Calculated properties

Within HSE06, Cl on O's site in amorphous InGaZnO4 (at an O site originally bonded to Ga at 1.92 Å, Zn at 1.94 Å, Zn at 1.99 Å, Zn at 2.06 Å) (remark: a learned potential made the glass; not checked against measurements; one site in one model) is found to have a Fermi level, counted upwards from the conduction band minimum, at which the ion takes two electrons and parts into a neutral O vacancy and a distant ion (charge +1) of 1.01 eV.